LDA predicts that the (010) surface of Cu2SnS3 [Imm2] (5.7 Å film) has an electron affinity χ of 4.93 eV. PBEsol gives Pd3Pt9Al4 intermetallic [Amm2, #38] a mass density of 15.67 g/cm^3, an average nearest-neighbour interatomic distance of 2.599 Å, a cell parameter a of 7.855 Å, a b of 7.684 Å, a unit cell dimension c of 7.663 Å and a mean nearest-neighbour (NN) distance of platinum for a coordination number of 12 of 2.752 Å. r2SCAN gives Pt-site Ir (IrPt) (next to 3 Ag and 9 Pt) in Pt3Ag2 intermetallic [P-3m1, #164] (sublattice concentration 1/21) an electronic DOS in a window of about ±0.4 eV centered on the Fermi energy of 0.760 states/eV per atom. LDA gives a neutral Sb-on-As antisite defect (SbAs) (site 3 of 4) in In7P2As4Sb [R3m, #160] (42-atom supercell, referenced to the pure elements) (remark: doubtful: it includes the strain energy of another functional's geometry) a formation energy of 0.22 eV. r²SCAN+rVV10 predicts that a neutral Li interstitial (Li_i) in thallium nickel gallium fluoride TlNiGaF6 [P312, #149] (simulation box of 27 atoms) has a calculated maximum bandgap in the neighbourhood of the Fermi energy of 2.538 eV and a calculated HOMO-LUMO energy gap ΔE_HL of 0.000 eV. r2SCAN predicts that Nb4VMo3Cr16 [P-43m] has an electronic DOS in a window of about ±0.4 eV centered on the Fermi energy of 1.187 states/eV per atom and a mixing enthalpy with respect to F-43m NbVCr4 and F-43m NbMoCr4 of 0.216 meV/atom. r²SCAN+D3(BJ) gives C-site Si (SiC) in Nb2CSSe [P3m1, #156] (sublattice concentration 1/7) a cell parameter a of 3.341 Å, a unit cell dimension c of 8.805 Å, an average bond length at the dopant site (6 nearest neighbors) of 2.465 Å and a change in average atomic volume of 3.049 %. LDA predicts that In-site Sn (SnIn) (next to 1 As and 3 Sb) in ordered In0.75Al0.25As0.5Sb0.5 [R3m, #160] (sublattice concentration 1/12) (remark: doubtful: it includes the strain energy of another functional's geometry) has an energy of substitution of 0.53 eV.